When CoInCr4Se8 [F-43m] is calculated with r2SCAN + spin-orbit coupling, the spin magnetisation is 0.38 T.
When VNiRhIr [Pmmm, No. 47] is calculated with r²SCAN, the orbital-resolved DOS at EF for V 3d (eV⁻¹ per V atom) is 0.75, the orbital-resolved DOS at EF for Ni 3d (eV⁻¹ per Ni atom) is 0.57, the orbital-resolved DOS at EF for Rh 4d (eV⁻¹ per Rh atom) is 0.51 and the orbital-resolved DOS at EF for Ir 5d (eV⁻¹ per Ir atom) is 0.51.
We ran r²SCAN on Nb₂CuGa₃ [P6₃/mmc, No. 194] and found that its interband contribution to ε2 at 0.5 eV is 51, its interband contribution to ε2 at 0.75 eV is 43, its interband contribution to ε2 at 1 eV is 34, its interband contribution to ε2 at 1.25 eV is 30, its interband contribution to ε2 at 1.5 eV is 25 and its interband contribution to ε2 at 2 eV is 24.
When SrCoOSe [P63mc] is calculated with r²SCAN, the C11 is 114 GPa, the C12 is 52.8 GPa, the C13 is 41.1 GPa, the C33 is 85.0 GPa and the C44 is 33.5 GPa.
We ran r²SCAN on La4Cu3Zn [Pmm2] and found that its real relative permittivity (n² − k²) at 633 nm is -11 and its imaginary part of the dielectric function at 633 nm is 21.
We ran r2SCAN shifted to the HSE06 gap on Ba₃Y₂O₆ [Pbam, No. 55] and found that its photon energy hν at the 1 per micron onset of direct absorption is 4.91 eV, its calculated optical absorption onset relative to Eg is 0.91 eV, its photon energy hν at the 10 per micron onset of direct absorption is 5.29 eV, its α_dir(589 nm) is 0.00 per μm and its maximum theoretical PV efficiency for a 0.5-micrometer-thick absorber (direct absorption only) is 0.0 %.
We ran r2SCAN + spin-orbit coupling on Mn₂Sb₂O₇ [Fd-3m, No. 227] and found that its MCA constant is 0.097 MJ/m³ and its magnetic anisotropy ΔE is 0.040 meV per magnetic atom.
We ran r2SCAN+rVV10 on C₁₀H₈Cl₂CuN₂ [C2/c, No. 15] and found that its absolute difference between majority- and minority-spin VBM energies is 0.29 eV and its CBM offset between the two spin channels is 0.42 eV.
We ran r²SCAN on SrCaCu2Ga2 [P-3m1] and found that its D(EF) is 0.65 per eV per atom.
When Mn₅S₆ [P-31c, No. 163] is calculated with r²SCAN, the sulfur site moment is 0.00 μ_B.
We ran r²SCAN on MgMnRu2C [P4/mmm] and found that its average Mg Bader charge is 1.59 e, its average Mn Bader charge is 0.65 e, its average Ru Bader charge is -0.49 e and its average C Bader charge is -1.26 e.
We ran r²SCAN on Cs2Pa3IrO12 [C2/m] and found that its conduction-band density-of-states effective mass is 6.0 m0, its Nc at 300 K is 3.6e+20 cm⁻³, its energy offset of the next same-spin conduction band is 0.00 eV, its hole effective mass mh* is 11 m0, its hole density-of-states effective mass is 5.2 m0 and its NV (300 K) is 3e+20 cm⁻³.